First-principles data

Q: What does PBE+D3(BJ) give for AlGaNAs (No. 160) (uniaxial [0001] strain of +0.5%)?
A: The DOS within ~0.2 eV of EF is 0.158 states/eV per atom and the average band velocity magnitude at EF is 4.906 10⁵ m/s.

Q: What does rSCAN give for NbAu (P4/nmm)?
A: The DOS within ~0.2 eV of EF is 0.615 states/eV per atom.

Task: estimate the SCAN result for Sn₂ZnNa₆ (No. 12).
Answer: DOS within ~0.2 eV of EF 0.070 states/eV per atom

Task: estimate the GGA-PBE result for TiRh (P4/mmm) (-1% biaxial strain in the (110) plane).
Answer: DOS within ~0.2 eV of EF 1.268 states/eV per atom, average band velocity magnitude at EF 3.479 10⁵ m/s, strain energy Es 2.264 meV per atom and average in-plane stress (σxx + σyy)/2 (tensile > 0) -2.292 GPa

When TiFeO3 (R-3) is measured, the ordered moment is 4 μB (ilmenite, for Fe).
Q: What does GGA-PBE give for ilmenite TiFeO3 (R-3)?
A: The DOS within ~0.2 eV of EF is 0.395 states/eV per atom, the spin polarization near EF is -100 % and the maximum local spin moment is 3.499 μB.

Q: What does GGA-PBEsol give for NbTiPb₂O₆ (No. 123)?
A: The DOS within ~0.2 eV of EF is 0.238 states/eV per atom.

Q: What does GGA-PBE give for NiTaSi (No. 216)?
A: The DOS within ~0.2 eV of EF is 0.739 states/eV per atom and the average band velocity magnitude at EF is 3.775 10⁵ m/s.

Task: estimate the GGA-PBE result for Nb₂S₅ (No. 139).
Answer: DOS within ~0.2 eV of EF 0.439 states/eV per atom

Task: estimate the GGA-PBEsol result for Al₃CuAg (No. 8) (uniaxial [100] strain of +0.8%).
Answer: DOS within ~0.2 eV of EF 0.323 states/eV per atom, strain energy Es 0.218 meV per atom and stress along the uniaxial loading direction (positive for tension) 0.533 GPa

Task: estimate the DFT-LDA result for Zr₂HF (No. 115) (at 6 gigapascals).
Answer: DOS within ~0.2 eV of EF 0.388 states/eV per atom and average band velocity magnitude at EF 3.639 10⁵ m/s

Q: What does r²SCAN give for LiZnAuSn (F-43m) (at 3 GPa)?
A: The DOS within ~0.2 eV of EF is 0.205 states/eV per atom and the average band velocity magnitude at EF is 11.34 10⁵ m/s.

Task: estimate the GGA-PBE result for GaV₆Si (No. 200).
Answer: DOS within ~0.2 eV of EF 1.579 states/eV per atom, spin polarization near EF -11.45 % and maximum local spin moment 0.178 μB